Computed values

When CuTa2S4 (space group P3m1) is calculated with r²SCAN+D4, the density ρ is 7.42 g/cm³, the signed distance to the hull of all other phases (positive above) is 31 meV per atom and the N(EF) is 0.31 per eV per atom.
We ran RPBE on a (10-10) slab of La5Ru19P12 (space group P-62m, #189) and found that its RPBE adsorption energy of H is -0.776 eV.
When LiCu2TaSe4 (space group P-42m, #111) is calculated with DD-RSH-CAM with spin-orbit coupling, the calculated band-gap energy is 3.12 eV.
We ran r²SCAN on double perovskite LiSm2IrO6 (remark: 4f moments left out) and found that its net magnetic moment μ is 0.00 Bohr magnetons per atom.
We ran r²SCAN on Mo2Be3B2 (space group C2/m, #12) and found that its formation enthalpy is -0.35 eV atom⁻¹.
We ran r²SCAN+rVV10 on BaLa3Se4 (space group P63/mmc) and found that its atomic volume is 29.7 Å³ per atom.
When AgAsO3 (space group P-1, #2) is calculated with HSE06, the calculated band-gap energy is 2.13 eV.
We ran PBEsol on Ti2GaC MAX phase (space group P63/mmc) and found that its density ρ is 5.52 g/cm³, its signed distance to the hull of all other phases (positive above) is -23 meV per atom and its N(EF) is 0.32 per eV per atom.
We ran r²SCAN+rVV10 on the (01-12) surface of ZnSiF6 (space group R-3) and found that its IP is 10.18 eV.
We ran r²SCAN on CaB2C6 (space group Cmcm) and found that its density ρ is 2.16 g/cm³, its signed distance to the hull of all other phases (positive above) is 48 meV per atom and its cohesive energy (E_coh) is 6.88 eV atom⁻¹.
We ran r²SCAN+rVV10 on Cs6MgTe4 (space group P63mc, #186) and found that its atomic volume is 49.1 Å³ per atom.
When CsAuSnS3 (space group C2/m, #12) is calculated with r²SCAN+rVV10, the density ρ is 4.99 g/cm³, the signed distance to the hull of all other phases (positive above) is 23 meV per atom and the cohesive energy (E_coh) is 3.59 eV atom⁻¹.
When Cr2TiSe4 (space group C2/m) is calculated with r²SCAN, the formation enthalpy is -1.01 eV atom⁻¹.
We ran r²SCAN+rVV10 on AgZn2InS4 (space group I-4) and found that its density ρ is 4.63 g/cm³, its signed distance to the hull of all other phases (positive above) is 11 meV per atom and its cohesive energy (E_coh) is 3.42 eV atom⁻¹.
When Y5Ni2Bi (space group I4/mcm, #140) is calculated with r²SCAN, the density ρ is 6.39 g/cm³, the signed distance to the hull of all other phases (positive above) is 24 meV per atom, the cohesive energy (E_coh) is 4.50 eV atom⁻¹ and the N(EF) is 0.85 per eV per atom.
When a (1 0 -2) slab of Sb2OF8 (space group P2/c, #13) is calculated with r²SCAN+rVV10 (remark: may be polar), the surface formation energy is 0.32 J m⁻².